Calculated properties

* HgMg3Se3Te in P3m1, #156: GGA-PBEsol bulk modulus 44 GPa
* MgLa2InN in P4/mmm, #123: PET-OMat-S (machine-learned potential) bulk modulus 64 GPa
* Ba2AlIn3Se4Te4 in Pm, #6: PET-MAD-S 1.6 (machine-learned potential) bulk modulus 24 GPa
* KCsAl2Si2 in P4mm, #99: MACE-MPA-0 (machine-learned potential) bulk modulus 17 GPa
* Ga4PNSb2 in Amm2, #38: PET-OMat-S (machine-learned potential) bulk modulus 60 GPa
* Ti3Rh2Ag in P4/mmm, #123: MACE-MPA-0 (machine-learned potential) bulk modulus 151 GPa
* Sc3PTe2 in I4/mmm, #139: r2SCAN meta-GGA bulk modulus 61 GPa
* CdTa2O6 in C2/m, #12: GGA-PBEsol bulk modulus 116 GPa